crystal; symmetry; functional; result; experiment
orthorhombic Sc2KF7 (130); Cmmm; r²SCAN; surface energy 0.48 J m⁻²; -
MgCu2-type Zn2Zr; -; r²SCAN; net spin moment 0.37 μB per atom; saturation moment per atom = 0.0523 μB (polycrystal, zero field, extrapolated from 2-4 T, magnetization)
orthorhombic GaMn3V2 (001); Cmmm; r²SCAN; surface energy 1.84 J m⁻²; -
monoclinic GeNb2O6; C2/c; DD-r²SCANH with spin-orbit coupling; difference between the lowest direct and fundamental band gaps (E_dir − Eg) in DD-r2SCANH 0.07 eV; -